First-principles data

Q: What does a learned potential, on a structure that the potential relaxed and DFT didn't give for tetragonal Ca5Ga6V4O24 [I4_122, no. 98]?
A: The volume after relaxation with a machine-learning interatomic potential instead of DFT is 12.04 Å³ per atom, the MLIP formation energy (MLIP-relaxed structure, no DFT relaxation) is -2.655 eV per atom and the MLIP energy above competing phases (MLIP-relaxed structure, no DFT relaxation) is 56 meV/atom.

Q: What does a learned potential, on a structure that the potential relaxed and DFT didn't give for tetragonal LaTa2Ru3 [P4/mmm, no. 123]?
A: The volume after relaxation with a machine-learning interatomic potential instead of DFT is 17.75 Å³ per atom, the MLIP formation energy (MLIP-relaxed structure, no DFT relaxation) is -0.325 eV per atom and the MLIP energy above competing phases (MLIP-relaxed structure, no DFT relaxation) is 11 meV/atom.

Task: estimate the a learned potential, on a structure that the potential relaxed and DFT didn't result for ZrTiGeSi3 [C2].
Answer: volume after relaxation with a machine-learning interatomic potential instead of DFT 15.63 Å³ per atom, MLIP formation energy (MLIP-relaxed structure, no DFT relaxation) -0.472 eV per atom and MLIP energy above competing phases (MLIP-relaxed structure, no DFT relaxation) 101 meV/atom

Task: estimate the a learned potential, on a structure that the potential relaxed and DFT didn't result for monoclinic Sc8Hf2HgC8 [P2/m, no. 10].
Answer: volume after relaxation with a machine-learning interatomic potential instead of DFT 15.05 Å³ per atom, MLIP formation energy (MLIP-relaxed structure, no DFT relaxation) -0.625 eV per atom and MLIP energy above competing phases (MLIP-relaxed structure, no DFT relaxation) 106 meV/atom

Task: estimate the a learned potential, on a structure that the potential relaxed and DFT didn't result for triclinic La7Ni8InO32 [P1, no. 1].
Answer: volume after relaxation with a machine-learning interatomic potential instead of DFT 12.40 Å³ per atom, MLIP formation energy (MLIP-relaxed structure, no DFT relaxation) -1.776 eV per atom and MLIP energy above competing phases (MLIP-relaxed structure, no DFT relaxation) 219 meV/atom

Q: What does a learned potential, on a structure that the potential relaxed and DFT didn't give for triclinic LaBi8Fe7B16O48 [P-1, no. 2]?
A: The volume after relaxation with a machine-learning interatomic potential instead of DFT is 10.92 Å³ per atom, the MLIP formation energy (MLIP-relaxed structure, no DFT relaxation) is -2.164 eV per atom and the MLIP energy above competing phases (MLIP-relaxed structure, no DFT relaxation) is 38 meV/atom.

Q: What does a learned potential, on a structure that the potential relaxed and DFT didn't give for tetragonal NaSc2O2 [I4/mmm, no. 139]?
A: The volume after relaxation with a machine-learning interatomic potential instead of DFT is 21.15 Å³ per atom, the MLIP formation energy (MLIP-relaxed structure, no DFT relaxation) is -2.365 eV per atom and the MLIP energy above competing phases (MLIP-relaxed structure, no DFT relaxation) is 282 meV/atom.

Task: estimate the a learned potential, on a structure that the potential relaxed and DFT didn't result for hexagonal CsV9Sn7Sb4 [P6/mmm, no. 191].
Answer: volume after relaxation with a machine-learning interatomic potential instead of DFT 22.57 Å³ per atom, MLIP formation energy (MLIP-relaxed structure, no DFT relaxation) -0.236 eV per atom and MLIP energy above competing phases (MLIP-relaxed structure, no DFT relaxation) 16 meV/atom